Computed values

HSE06 run on interstitial H near the interface of amorphous Al2O3 on ZnO(11-20), 2.3 Å into the ZnO from interface 1, bonded to 1 O at charge +1, bonded to 2 Zn at charge -1 (remark: one site in one model; shallow levels aren't counted) finished: stable charge across the gap of ZnO = 1 e